Computed values

Within r2SCAN, TaV<sub>4</sub>W (F-43m, No. 216) is found to have an interband imaginary permittivity ε″ at 3 eV of 21 and an interband imaginary permittivity ε″ at 5 eV of 23. V<sub>4</sub>SnC<sub>2</sub>As (P-6m2, No. 187) was studied in r2SCAN, where its interband imaginary permittivity ε″ at 0.5 eV equals 70, its interband imaginary permittivity ε″ at 0.75 eV equals 52, its interband imaginary permittivity ε″ at 1 eV equals 40, its interband imaginary permittivity ε″ at 1.25 eV equals 33, its interband imaginary permittivity ε″ at 1.5 eV equals 30 and its interband imaginary permittivity ε″ at 2 eV equals 17. Within r2SCAN, Mg<sub>6</sub>NiRh<sub>2</sub> (P4<sub>2</sub>/mnm, No. 136) is found to have an interband imaginary permittivity ε″ at 0.5 eV of 80, an interband imaginary permittivity ε″ at 0.75 eV of 45, an interband imaginary permittivity ε″ at 1 eV of 25, an interband imaginary permittivity ε″ at 1.25 eV of 17, an interband imaginary permittivity ε″ at 1.5 eV of 15 and an interband imaginary permittivity ε″ at 2 eV of 12. Hf4In5Ga2 (P2/m) was studied in r2SCAN, where its interband imaginary permittivity ε″ at 3 eV equals 20 and its interband imaginary permittivity ε″ at 5 eV equals 11. Tm<sub>2</sub>CdGe<sub>2</sub> (P4/mbm, No. 127) was studied in r2SCAN, where its interband imaginary permittivity ε″ at 3 eV equals 20 and its interband imaginary permittivity ε″ at 5 eV equals 8.9. Y<sub>2</sub>In<sub>3</sub>Sn (Pmm2, No. 25) was studied in r2SCAN, where its interband imaginary permittivity ε″ at 0.5 eV equals 71, its interband imaginary permittivity ε″ at 0.75 eV equals 65, its interband imaginary permittivity ε″ at 1 eV equals 53, its interband imaginary permittivity ε″ at 1.25 eV equals 43, its interband imaginary permittivity ε″ at 1.5 eV equals 35 and its interband imaginary permittivity ε″ at 2 eV equals 25. LaRh<sub>3</sub>GeB (Cmcm, No. 63) was studied in r2SCAN, where its interband imaginary permittivity ε″ at 3 eV equals 14 and its interband imaginary permittivity ε″ at 5 eV equals 8.6. Within r2SCAN, Sc<sub>6</sub>InAs<sub>2</sub>Te<sub>3</sub> (C2/m, No. 12) is found to have an interband imaginary permittivity ε″ at 3 eV of 10 and an interband imaginary permittivity ε″ at 5 eV of 8.9. Within r2SCAN, La2NiZn3Ga4 (P-4m2) is found to have an interband imaginary permittivity ε″ at 0.5 eV of 72, an interband imaginary permittivity ε″ at 0.75 eV of 40, an interband imaginary permittivity ε″ at 1 eV of 26, an interband imaginary permittivity ε″ at 1.25 eV of 26, an interband imaginary permittivity ε″ at 1.5 eV of 24 and an interband imaginary permittivity ε″ at 2 eV of 20. Within r2SCAN, Tb2Ni3B6 (Cmmm) is found to have an interband imaginary permittivity ε″ at 3 eV of 12 and an interband imaginary permittivity ε″ at 5 eV of 6.3. Y2CuZn (P4/mmm) was studied in r2SCAN, where its interband imaginary permittivity ε″ at 0.5 eV equals 78, its interband imaginary permittivity ε″ at 0.75 eV equals 27, its interband imaginary permittivity ε″ at 1 eV equals 23, its interband imaginary permittivity ε″ at 1.25 eV equals 17, its interband imaginary permittivity ε″ at 1.5 eV equals 12 and its interband imaginary permittivity ε″ at 2 eV equals 12. Ag<sub>5</sub>Al (Cm, No. 8) was studied in r2SCAN, where its interband imaginary permittivity ε″ at 0.5 eV equals 107, its interband imaginary permittivity ε″ at 0.75 eV equals 72, its interband imaginary permittivity ε″ at 1 eV equals 44, its interband imaginary permittivity ε″ at 1.25 eV equals 28, its interband imaginary permittivity ε″ at 1.5 eV equals 22 and its interband imaginary permittivity ε″ at 2 eV equals 9.3.